Compound  Space group  System  Theory  Remark  Result  measured
monoclinic WSSe  Pm, no. 6  under uniaxial strain of +2.25% in the [001] direction  rev-vdW-DF2  -  hole effective mass (harmonic mean over directions) 0.871 mₑ; total energy per atom referenced to zero strain 1.096 meV per atom; uniaxial stress σ (positive in tension) 0.896 GPa  -
orthorhombic mercury selenide  Pnma, no. 62  -  r2SCAN+D3(BJ)  -  hole effective mass (harmonic mean over directions) 0.634 mₑ  HgSe (zinc blende, F-43m): hole mass = 0.78 m_e
triclinic C<sub>6</sub>H<sub>8</sub>Al<sub>2</sub>O<sub>4</sub>  P-1, no. 2  under uniaxial strain of -1% in the [001] direction  rMS-RPBEl  doubtful  hole effective mass (harmonic mean over directions) 1.274 mₑ  -
orthorhombic C<sub>2</sub>H<sub>6</sub>Cl<sub>5</sub>TaTe  Cmc2<sub>1</sub>, no. 36  at a pressure of 2 GPa  r2SCAN+D3(BJ)  -  hole effective mass (harmonic mean over directions) 1.411 mₑ  -